Simulation summary

* [Ru(C<sub>2</sub>H<sub>6</sub>NO)(C<sub>2</sub>H<sub>7</sub>NO)(H<sub>2</sub>O)<sub>2</sub>]2+ cation in aqueous media, octahedral, doublet, ligand bound by 1 alcohol O, 1 alcohol OH and 2 amine N, protonated at coordinated alcohol O; ligand, in any protonation state: ethanolamine: B3LYP-D4/C-PCM with no outer waters Ru–ligand alcohol O bond length 1.917 Å, shortest Ru–N(amine) bond length 2.074 Å, longest bond length from Ru to the ligand's amine N 2.082 Å, d(Ru–OH, ligand alcohol) 2.154 Å, Ru–O<sub>w</sub> bond distance 2.133 Å